Tc on Hf's site in m-HfO2 (net spin 3 μB at charge 0 and 2 μB at charge -1) was studied in DD-r2SCAN (remark: such values missed their lab check), where its classical (Franck-Condon) emission energy for radiative electron capture at charge 0 equals 1.28 eV and its E_abs for electron photoemission to the conduction band from q = -1 (vertical) equals 3.06 eV.